| formula | system | theory | remark | NQCC C_Q for Ga-71 [MHz] |
|---|---|---|---|---|
| amorphous InGaZnO4 of low density (5.53 g/cm³) | Ga atom (bonded to 4 O at 1.81 to 1.88 Å), defect-free, quenched sample 6 | HSE06 on r2SCAN geometries | such values missed their lab check; a learned potential made the glass; the sign means little, as η is near 1 | 7.9 |
| Ga$_{2}$O$_{3}$ (amorphous) | Ga atom (bonded to 4 O; 3.76 Å from the defect) at an O vacancy (charge 0; the missing O was bonded to 3 Ga; nearest metals Ga at 1.5 Å, Ga at 1.6 Å, Ga at 2.2 Å, Ga at 3.4 Å and Ga at 3.5 Å) | HSE06 on r2SCAN geometries | such values missed their lab check; a learned potential made the glass | 9.8 |
| amorphous indium gallium zinc oxide with an atomic ratio of In:Ga:Zn = 1:3:2 | Ga atom (bonded to 4 O; 3.77 Å from the defect) at an O vacancy (charge +2; the missing O was bonded to 3 Ga; nearest metals Ga at 1.7 Å, Ga at 1.9 Å, Zn at 3.1 Å, Zn at 3.3 Å and Ga at 3.4 Å) | HSE06 on r2SCAN geometries | such values missed their lab check; a learned potential made the glass; includes a lasting rearrangement of the glass | -10.5 |